Computed values

- pseudomorphic Si0.5Ge0.5 on Si(001), Ge atom (bonded to 3 Si at 2.40 to 2.66 Å and 1 Ge at 2.45 Å; 2.1 Å from the defect's centre; 6.6 Å into the Si0.5Ge0.5 from the interface) at a Ge vacancy (charge -2; 7.8 Å into the Si0.5Ge0.5 from the interface) in a stack: r2SCAN ΔSCF on HSE06 geometries (remark: atoms' shifts narrowly missed their lab check; one small model of the interface) Ge 2p XPS chemical shift relative to the average binding energy inside defect-free Si<sub>0.5</sub>Ge<sub>0.5</sub> -0.86 eV